Computed values

tetragonal BaFeO₃ (101) surface [I4/mmm, no. 139]; r²SCAN; surface energy: 0.8 J/m²
trigonal Ni₂ZnSn₂ (01-12) surface [P-3m1, no. 164], nonmagnetic calculation; r²SCAN; surface energy: 0.9 J/m²